Simulation summary

Calculations on gaseous Se(NH2)2 (name: diamidoselenium) with binary-encounter-Bethe (BEB) theory on G0W0 levels//ωB97X-D3(BJ) (remark: not checked against measurements) yield a total electron-impact ionization cross section at 10 eV of 0.281 Å², a total electron-impact ionization cross section at 12 eV of 1.04 Å², a total electron-impact ionization cross section at 15 eV of 2.39 Å², a total electron-impact ionization cross section at 20 eV of 4.53 Å², a total electron-impact ionization cross section at 30 eV of 7.49 Å² and a total electron-impact ionization cross section at 50 eV of 9.77 Å².
With binary-encounter-Bethe (BEB) theory on G0W0 levels//ωB97X-D3(BJ), we obtain for gaseous SeH(NCO) (name: hydrido(isocyanato)selenium) (remark: not checked against measurements) a total electron-impact ionization cross section at 10 eV of 0.107 Å², a total electron-impact ionization cross section at 12 eV of 0.475 Å², a total electron-impact ionization cross section at 15 eV of 1.36 Å², a total electron-impact ionization cross section at 20 eV of 3.21 Å², a total electron-impact ionization cross section at 30 eV of 5.99 Å² and a total electron-impact ionization cross section at 50 eV of 8.39 Å².
Calculations on gaseous FeI2(CO)3 (name: tricarbonyldiiodoiron) with binary-encounter-Bethe (BEB) theory on Hartree-Fock orbitals with an ωB97M-V threshold (remark: not checked against measurements; a ground state's spin is unsure) yield a total electron-impact ionization cross section at 10 eV of 0.163 Å², a total electron-impact ionization cross section at 12 eV of 2.01 Å² and a total electron-impact ionization cross section at 15 eV of 4.92 Å².
Calculations on gaseous SeMe(SH) (name: methyl(sulfanyl)selenium) with binary-encounter-Bethe (BEB) theory on G0W0 levels//ωB97X-D3(BJ) (remark: not checked against measurements) yield a total electron-impact ionization cross section at 10 eV of 0.309 Å², a total electron-impact ionization cross section at 12 eV of 1.19 Å², a total electron-impact ionization cross section at 15 eV of 2.87 Å², a total electron-impact ionization cross section at 20 eV of 5.80 Å², a total electron-impact ionization cross section at 30 eV of 9.53 Å² and a total electron-impact ionization cross section at 50 eV of 12.0 Å².